First-principles data

r2SCAN on HSE06 geometries run on monoclinic hafnium oxide [P2_1/c], N incorporated on the O sublattice next to Si incorporated on the Hf sublattice (N_O–Si_Hf), charge 0, spin 1/2, on the O site with 4 Hf at a mean 2.20 Å, about C1 symmetry, nucleus: O with 3 Hf at 2.03 to 2.11 Å, 2.62 Å from the atom with the most spin (remark: this charge is never the stable one; in a test radical the isotropic part was over 25% off the all-electron value) finished: isotropic ¹⁷O HFCC = -3.93 MHz, anisotropic ¹⁷O hyperfine coupling constant b (A∥ = a + 2b) = -2.29 MHz
DD-PBE0 on HSE06 geometries run on alpha-quartz silica [P3_221], vacancy on the Si sublattice next to H in an interstitial position (V_Si–H_i), charge +1, spin 1, about C1 symmetry, nucleus: O with 2 Si at 1.69 to 1.70 Å, part of the defect, 2.87 Å from the atom with the most spin finished: isotropic ¹⁷O HFCC = 1.54 MHz, anisotropic ¹⁷O hyperfine coupling constant b (A∥ = a + 2b) = -0.23 MHz, eQV_zz/h at the ¹⁷O nucleus = -7.75 MHz, N↑ − N↓ in the atom's Voronoi cell = 0.000 electrons
r2SCAN on HSE06 geometries run on α-alumina [R-3c], O self-interstitial (O_i), charge +2, spin 1, about C1 symmetry, nucleus: O with 1 O at 1.33 Å and 1 Al at 1.87 Å, part of the defect and with the most spin (remark: a lower, rearranged state exists; the ground state is unsure; in a test radical the isotropic part was over 25% off the all-electron value) finished: isotropic ¹⁷O HFCC = -66.0 MHz, anisotropic ¹⁷O hyperfine coupling constant b (A∥ = a + 2b) = -30.0 MHz
DD-PBE0 on HSE06 geometries run on IGZO [P2/m], Au incorporated on the Ga sublattice (Au_Ga), Ga and Zn ordered in rows, charge +1, spin 1/2, about Cs symmetry, nucleus: O with 2 Ga at 1.90 Å and 1 Zn at 2.02 Å, 2.64 Å from the atom with the most spin, mean of 2 alike finished: isotropic ¹⁷O HFCC = -2.45 MHz, anisotropic ¹⁷O hyperfine coupling constant b (A∥ = a + 2b) = -3.68 MHz, eQV_zz/h at the ¹⁷O nucleus = 4.94 MHz, N↑ − N↓ in the atom's Voronoi cell = 0.018 electrons